DFT results

ScAgGe [P-62m] | DFT (r2SCAN) | mean absorption of a small sphere in water from 400 to 700 nm: 12.1 μm² per μm³
YPt2Al2 [I4/mmm], wavelength: 633, thickness: 10 | DFT-PBEsol | mean absorption of a small sphere in water from 400 to 700 nm: 27.6 μm² per μm³ | mean absorption of a small sphere in water from 700 to 1350 nm: 4.0 μm² per μm³ | mean ε2 of the transitions between bands from 800 to 2500 nm: 36.1
AuSb8 [P-1], wavelength: 633, thickness: 10 | DFT (r2SCAN) | mean absorption of a small sphere in water from 400 to 700 nm: 8.4 μm² per μm³ | mean absorption of a small sphere in water from 700 to 1350 nm: 2.3 μm² per μm³ | mean ε2 of the transitions between bands from 800 to 2500 nm: 43.9
Pd3IrTe4 [P-3m1], wavelength: 633, thickness: 10 | DFT (r2SCAN) | mean absorption of a small sphere in water from 400 to 700 nm: 28.8 μm² per μm³ | mean absorption of a small sphere in water from 700 to 1350 nm: 4.0 μm² per μm³ | mean ε2 of the transitions between bands from 800 to 2500 nm: 50.3
Li19Nb3Rh2Te5 [P4mm], wavelength: 633, thickness: 10 | DFT (r2SCAN) | mean absorption of a small sphere in water from 400 to 700 nm: 27.3 μm² per μm³ | mean absorption of a small sphere in water from 700 to 1350 nm: 15.7 μm² per μm³ | mean ε2 of the transitions between bands from 800 to 2500 nm: 17.5
K3RhAs [P4/nmm], wavelength: 633, thickness: 10 | DFT-PBEsol | mean absorption of a small sphere in water from 400 to 700 nm: 37.2 μm² per μm³ | mean absorption of a small sphere in water from 700 to 1350 nm: 32.2 μm² per μm³ | mean ε2 of the transitions between bands from 800 to 2500 nm: 9.5
CaPd2Ge2 [I4/mmm], wavelength: 633, thickness: 10 | DFT-PBEsol | mean absorption of a small sphere in water from 400 to 700 nm: 27.3 μm² per μm³ | mean absorption of a small sphere in water from 700 to 1350 nm: 6.8 μm² per μm³ | mean ε2 of the transitions between bands from 800 to 2500 nm: 25.3
Au2Ga2Sb [I4/mmm], wavelength: 633, thickness: 10 | DFT-PBEsol | mean absorption of a small sphere in water from 400 to 700 nm: 9.6 μm² per μm³ | mean absorption of a small sphere in water from 700 to 1350 nm: 2.6 μm² per μm³ | mean ε2 of the transitions between bands from 800 to 2500 nm: 56.2
MgHfRh2 [Fm-3m], wavelength: 633, thickness: 10 | DFT-PBEsol | mean absorption of a small sphere in water from 400 to 700 nm: 18.9 μm² per μm³ | mean absorption of a small sphere in water from 700 to 1350 nm: 4.6 μm² per μm³ | mean ε2 of the transitions between bands from 800 to 2500 nm: 51.7
CsRhPd2Sb2 [P-3m1], wavelength: 633, thickness: 10 | DFT-PBEsol | mean absorption of a small sphere in water from 400 to 700 nm: 23.8 μm² per μm³ | mean absorption of a small sphere in water from 700 to 1350 nm: 6.5 μm² per μm³ | mean ε2 of the transitions between bands from 800 to 2500 nm: 12.1
SrMg2Ir2 [I4/mmm], wavelength: 633, thickness: 10 | DFT (r2SCAN) | mean absorption of a small sphere in water from 400 to 700 nm: 12.4 μm² per μm³ | mean absorption of a small sphere in water from 700 to 1350 nm: 3.6 μm² per μm³ | mean ε2 of the transitions between bands from 800 to 2500 nm: 28.5
Zr4TiTe4 [I4/m], wavelength: 633, thickness: 10 | DFT (r2SCAN) | mean absorption of a small sphere in water from 400 to 700 nm: 19.3 μm² per μm³ | mean absorption of a small sphere in water from 700 to 1350 nm: 7.0 μm² per μm³ | mean ε2 of the transitions between bands from 800 to 2500 nm: 32.5